- reactant-complex minimum on the gas-phase potential energy surface for the oxidative addition IrCl3 + N2H4 → Ir(NH2)2Cl3, triplet multiplicity: PBE0-D3(BJ)//ωB97X-D3(BJ) (remark: not checked against measurements; strong spin-orbit coupling is left out) enthalpy change from the free reactants at 298 K -182.3 kJ mol⁻¹